[HSE06] monoclinic Ca₂MoO₅ (C2, monoclinic), under 9 GPa: lattice parameter a = 10.05 Å, lattice constant b = 4.177 Å, unit-cell edge length c = 6.310 Å, density = 3.880 g/cm^3, average nearest-neighbor distance ⟨dNN⟩ = 1.917 Å, distance from calcium to the closest atom in its first coordination shell = 2.197 Å
[OFR2] orthorhombic TaMoRuPt (Pmmm, orthorhombic): formation enthalpy = -0.36 eV per atom
[HSE06] hcp Ag, (112̄0) in-plane biaxial strain of +2%, no out-of-plane cell relaxation: D(E) averaged from about 0.2 eV below to about 0.2 eV above EF = 0.258 states/eV per atom, mean Fermi speed = 14.56 10⁵ m/s, E_strained − E_unstrained = 7.786 meV per atom, mean in-plane normal stress in the tension-positive convention = 3.376 GPa
[HSE06] alpha-B (R3̄m, rhombohedral), (0001) in-plane biaxial strain of -1.2%: calculated VBM–CBM gap = 1.86 eV [measured: unstrained B (β, R-3m): band gap = 1.5 eV (300 K)]
[r2SCAN0] monoclinic SiO₂ (C2/m, monoclinic): calculated VBM–CBM gap = 9.82 eV [measured: SiO2 (phase not stated): band gap = 9.0 eV (indirect)]
[DSH] SrP2O6 (P-31m): calculated direct gap Eg,dir = 10.01 eV
[r2SCAN] orthorhombic SnSi₂ (Imm2, orthorhombic): cell volume per atom = 24.6 Å^3/atom
[optB88-vdW] HfPtPdCu (I-4m2): min. optical phonon freq. at Γ (imag. as negative) = 119.9 cm^-1
[r2SCAN+SOC] orthorhombic ordered CdSe₀.₇₅Te₀.₂₅ (Cmmm, orthorhombic): formation enthalpy = -0.57 eV per atom
[r2SCAN] orthorhombic Zr₂MnCo₆Sn₃ (Immm, orthorhombic): formation enthalpy = -0.30 eV per atom
[HSEsol+SOC] orthorhombic Cs₂GeP₂ (Ibam, orthorhombic), (100) in-plane biaxial strain of -3.6%, no out-of-plane cell relaxation: calculated VBM–CBM gap = 1.82 eV
[PET-OMat-S (machine-learned potential)] LiBaInBi2 (I-4m2): formation enthalpy = -0.55 eV per atom
[r2SCAN] cubic Rb₄H₃I (Pm3̄m, cubic): density = 2.557 g/cm^3, average nearest-neighbor distance ⟨dNN⟩ = 3.371 Å, lattice parameter a = 6.741 Å, average bond length from I to its 6 closest atoms = 3.371 Å, average bond length from H to its 6 closest atoms = 3.371 Å
[SevenNet-l3i5 (machine-learned potential)] BaCrNiAs2 (I-4m2), at 12 GPa (remark: doubtful: it relaxed to a cell whose proportions differ from the given one's by over 8%): min. optical phonon freq. at Γ (imag. as negative) = 99.55 cm^-1
[MS2] Sr2SeH2 (I4/mmm): CBM effective mass = 0.45 m_e
[r2SCAN] rhombohedral BaSrPdMg (R3m, rhombohedral) (remark: doubtful): mean Fermi speed = 3.141 10⁵ m/s